Computed values

4H-SiC, C self-interstitial paired with a P-for-C substitution (C_i–P_C), C_h site, net magnetic moment 0 μB when the charge is +1 and 1 μB when it is 0
functional: DD-r2SCAN + one-dimensional multiphonon theory with HSE06 coupling
remark: may be a broken-symmetry spin state; it has rearranged away from the named sites; the carrier moves to other atoms on the way, and a lower barrier may exist; such values missed their lab check badly, and real capture can be far faster
hole capture cross section by direct multiphonon emission at 300 K for the defect in charge state 0: 2.7e-21 cm²

HfO2 (Pca2_1), Mg-for-Hf substitution (MgHf), M_tot = 1 μ_B at q = +1, M_tot = 0 μ_B at q = 0, metastable state at q = 0
functional: r2SCAN + one-dimensional multiphonon theory with HSE06 coupling
remark: the same atoms are lower as another defect; from an extrapolated curve; such values missed their lab check badly, and real capture can be far faster
hole capture cross section by direct multiphonon emission at 300 K for the defect in charge state 0: 2.9e-16 cm²